Simulation summary

Formula	Symmetry	Functional	Remark	Heat of formation [eV/atom]
tetragonal CdBe<sub>4</sub>Se<sub>5</sub>	I-4m2	PET-OMat-S (machine-learned potential)	-	-0.72
hexagonal AuCo<sub>2</sub>Sn	P-6m2	PBEsol	-	0.28
TaNb5N6	C2/m	MACE-MPA-0 (machine-learned potential)	-	-1.01
PbZrO3	Pnma	MACE-MPA-0 (machine-learned potential)	doubtful	-2.59
CaCu3V4O12	C2/m	PBE+U	-	-2.11
cubic PtNiSi	F-43m	PET-OMat-S (machine-learned potential)	-	-0.18
Mg3SeTe2	Imm2	PBEsol	-	-0.94
orthorhombic GeZrO<sub>4</sub>	Cmmm	r²SCAN	-	-2.71
BaNi2GeSi	I4mm	MACE-MPA-0 (machine-learned potential)	-	-0.48
K2ClBr	P4/mmm	PET-OMAD-S (machine-learned potential)	-	-1.86
Ca2In2O5	Ima2	LDA	-	-2.54
rhombohedral GaAlO<sub>3</sub>	R-3c	PBE+D3(BJ)	doubtful: it includes the strain energy of another functional's geometry	-2.41